Compound; Case; Method; Remark; Result
gaseous Cr(CO)4(OH2); name: aquatetracarbonylchromium; ωB97M-V//ωB97X-D3(BJ); -; "Cr 3d weight in the hole orbital created by vertical ionization 67 %; O 2p weight in the hole orbital created by vertical ionization 18 %; C 2p weight in the hole orbital created by vertical ionization 12 %; r_rms (ionized orbital, vertical ionization) 1.6 Å"
substitutional oxygen on the carbon site in the vicinity of the polar-face 4H-SiC/SiO2 interface; in 4H-SiC, 0.5 Å from Si-face SiO2/4H-SiC(0001) interface 1, site coordinated by 4 Si; HISS; "one site in one model; shallow levels aren't counted; its depth differs with its charge"; "equilibrium defect charge at E_F − E_V = 0, referenced to the 4H-SiC valence band 2 e; stable charge state for E_F at the 4H-SiC conduction band minimum 0.00 e"